Computed values

Q: What does DFT-PBE give for the (001) surface of SiGe [C2/c] (5.6 Å film, hydrogen-capped)?
A: The EA is 3.15 eV.

Task: estimate the HSE06@PBE result for a (100)-oriented surface of alpha-PbO2-type GeO2 (8.6 Å thin film).
Answer: EA 6.16 eV

Q: What does DFT-PBE give for the (110) surface of HfZrO4 [I41/a] (5.4 Å film)?
A: The EA is 2.38 eV.

Q: What does MS2 give for a two-dimensional crystal of Hf3S4Se2?
A: The EA is 5.12 eV.